HfGaGe [Imma] / HSE06 / formation energy: -0.1 eV/atom
MgGe3S2Se2 [R-3m] / HSE06 / formation energy: -0.5 eV/atom
Hf2TiN [Immm] / PBEsol / formation energy: -1.0 eV/atom
SiAsH [R3m] / RPA@r2SCAN / formation energy: 0.0 eV/atom
CuAlW2O8 [C2/c] / PBEsol / formation energy: -2.1 eV/atom
TlBiSTe [R3m] / LDA / formation energy: -0.4 eV/atom
ZrCu2Ga2 [I4/mmm] / OFR2 / formation energy: -0.3 eV/atom
Ti2MoCu [P4/mmm] / SevenNet-0 (machine-learned potential) / formation energy: -0.2 eV/atom
TiNbCu [P4/nmm] / HSE06 (remark: doubtful: it includes the strain energy of another functional's geometry) / formation energy: 0.0 eV/atom
Na2MgZrTe4 [P2/m] / WC (remark: doubtful: it includes the strain energy of another functional's geometry) / formation energy: -0.9 eV/atom
YMn2GeSi [I4mm] / HSE06 (remark: doubtful) / formation energy: -0.6 eV/atom
MoTaAlC [P63mc] / LDA / formation energy: -0.4 eV/atom
InAl5As3Sb3 [P3m1] / r2SCAN+D3(BJ) (remark: doubtful: it includes the strain energy of another functional's geometry) / formation energy: -0.3 eV/atom
β-gallium(III) selenide / r2SCAN+D3(BJ)-ATM / formation energy: -0.7 eV/atom; vs measured: Ga2Se3 (phase not stated): formation enthalpy -406 kJ/mol
Mg2Hg4Se5Te [P3m1] / vdW-DF / formation energy: -0.6 eV/atom
Ba2CuAg3O4 [C2/m] / HSE06 / formation energy: -1.2 eV/atom
CsHgBrCl2 [P21/m] / PET-MAD-S 1.6 (machine-learned potential) / formation energy: -1.4 eV/atom
CaMgGe2Al [I-4m2] / PBEsol / formation energy: -0.4 eV/atom
ordered AuIn0.5Ga0.5O2 [Pnnm] / r2SCAN / formation energy: -1.2 eV/atom
PbSn3Se3S [Amm2] / LAK (remark: doubtful: it relaxed to a cell whose proportions differ from the given one's by over 8%) / formation energy: -0.5 eV/atom
WNbS3Te [P3m1] / r2SCAN+D3(BJ) / formation energy: -0.9 eV/atom
Sr2AgMg [P4/mmm] / MS2 / formation energy: -0.1 eV/atom
ScZrZn6 [P-6m2] / r2SCAN+D3(BJ)-ATM / formation energy: -0.3 eV/atom
ordered Cd0.6Zn0.4Se0.4Te0.6 [R3m] / PET-OMAD-S (machine-learned potential) / formation energy: -0.4 eV/atom